Compound & Symmetry & Case & Method & Remark & Result \\
\hline
NiMn5S8 & I-4m2 & copper substitutional on manganese (Cu_Mn) (4-fold site), 1 out of 10 & vdW-DF-cx & doubtful: it includes the strain energy of another functional's geometry & substitution energy 0.11 eV \\
SnSi3C2Ge2(11-20) surface & P3m1 & 7.2 Å slab & DFT (PBEsol) & - & surface formation energy 0.84 J/m^2 \\
Mg9GaSn2 & P4/mmm & Zn substituting for Sn, 1 in 8 & HSE06 hybrid DFT & doubtful: it includes the strain energy of another functional's geometry & substitution energy 0.67 eV \\
ScClI2 & C2/m & 2D slab, layer number N = 1 & HSE06+D3 & - & calculated E_gap 3.47 eV \\
Zn11Yb & I41/amd & indium substitutional on zinc (In_Zn) (site 1 of 3), 1 out of 22 & r2SCAN+D4 & - & density of states within about 0.4 eV of the Fermi energy 0.803 states/eV per atom \\
Cd2SeTe & P3m1 & neutral cadmium on the tellurium site (Cd_Te), 36-atom cell, chemical potentials of the pure elements & TM & doubtful: it includes the strain energy of another functional's geometry & ΔEf 3.08 eV \\
Fe2Si(101) surface & P4/mmm & 10.5 Å slab & BEEF-vdW & - & calculated E_gap 0.00 eV \\
ferberite (WFeO4) & - & (001)-oriented surface, 7.4 Å slab & HSE06 hybrid DFT & doubtful: it includes the strain energy of another functional's geometry & surface formation energy 0.88 J/m^2 \\
CmCl3 & P63/m & - & DFT (PBEsol) & - & unit-cell edge length a 7.339 angstrom; lattice constant c 4.121 angstrom; density 6.106 g/cc; ⟨dNN⟩ 2.826 angstrom; minimum atomic pair distance r_min 2.826 angstrom \\
TcKRb2O4(100) surface & I-4 & 6.3 Å slab & r2SCAN meta-GGA & - & surface formation energy 0.27 J/m^2 \\
PbInRh3S2 & R-3m & neutral sulfur-site vacancy (V_S), 28-atom cell, chemical potentials of the pure elements & PET-OMAD-S (machine-learned potential) & - & ΔEf 2.47 eV \\
Sc2BiSbTe6 & Pm & - & DFT-LDA & doubtful: it includes the strain energy of another functional's geometry & formation enthalpy -0.67 eV per atom \\
Cd8S7Se & Pmm2 & Cu substituting for Cd (site 2 of 6), 1 in 16 & r2SCAN meta-GGA & - & unit-cell edge length a 4.145 angstrom; b-axis lattice constant 8.294 angstrom; lattice constant c 11.74 angstrom; average distance from the dopant site to its 4 nearest neighbors 2.320 angstrom; volumetric strain based on volume per atom -2.232 % \\
Cu3Ba2O5 & C2/m & chromium substitutional on copper (Cr_Cu) (4-fold site), 1 out of 15 & r2SCAN+rVV10 & - & density of states within about 0.4 eV of the Fermi energy 0.227 states/eV per atom; spin polarization near the Fermi level 20.99 %; total spin magnetic moment of the cell 2.777 μB; largest on-site spin moment 2.344 μB \\
Ta2AuAl & P4mm & (110) surface, 4.0 Å film & r2SCAN meta-GGA & - & surface formation energy 1.97 J/m^2 \\
FeCo4 & - & (0001) film, about 8 Å thick ({111} on the underlying cubic axes), with Pt for the outermost Co & DFT-LDA & - & density of states within about 0.2 eV of the Fermi energy 1.054 states/eV per atom; spin polarization near the Fermi level -17.81 %; largest on-site spin moment 2.375 μB \\